Simulation summary

TiCdCs$_2$O$_4$ [No. 82] by GGA-PBEsol (remark: without LO-TO splitting) → maximum zone-center phonon frequency (no LO-TO splitting) 767 cm⁻¹
Ca6IrO [P-31m] by GGA-PBEsol (remark: without LO-TO splitting) → maximum zone-center phonon frequency (no LO-TO splitting) 253 cm⁻¹
Al2STe2 [Imm2] by BLYP (remark: without LO-TO splitting) → maximum zone-center phonon frequency (no LO-TO splitting) 438 cm⁻¹
Mg3BN3 [P4/mmm] by GGA-PBEsol (remark: without LO-TO splitting) → maximum zone-center phonon frequency (no LO-TO splitting) 1741 cm⁻¹
CaHfSiGeO7 [P1] by MACE-MPA-0+D3(BJ) (machine-learned potential) (remark: without LO-TO splitting) → maximum zone-center phonon frequency (no LO-TO splitting) 920 cm⁻¹
AlAu$_2$Zr [No. 194] by SOGGA (remark: without LO-TO splitting) → maximum zone-center phonon frequency (no LO-TO splitting) 297 cm⁻¹
In$_4$La$_3$Ge$_2$ [No. 12] by MACE-MPA-0 (machine-learned potential) (remark: without LO-TO splitting) → maximum zone-center phonon frequency (no LO-TO splitting) 175 cm⁻¹
TiIr2Al5 [I4/mmm] by HSE (remark: without LO-TO splitting) → maximum zone-center phonon frequency (no LO-TO splitting) 375 cm⁻¹